Computed values

## B5NP4 [R3m]
PBE results
remark: doubtful
electron effective mass: 0.35 electron masses

## MoW3Se8 [Imm2], (010) in-plane biaxial strain of -2.25%
GFN1-xTB (tight binding) results
energy relative to the unstrained cell: 11.82 meV/atom
mean in-plane stress, positive in tension: -4.613 GPa